Computed values

r²SCAN gives bromine interstitial migration in cubic palladium in No. 225 (highest-energy transition state of 3D migration, Br neighboring 6 Pd, host Pd off-site) (remark: run without spin, though r2SCAN would give the crystal moments) a shortest Br-Pd interatomic distance of 2.22 Å, a Br offset from the closest perfect-lattice Pd position (a vacancy) of 1.38 Å and a site-to-site distance d for the Br jump of 2.77 Å.